{"formula": "Al2NP", "sg": "P3m1", "case": "+2.4% biaxial strain in the (0001) plane", "xc": "DFT-PBEsol", "volume [A^3/atom]": 15.5}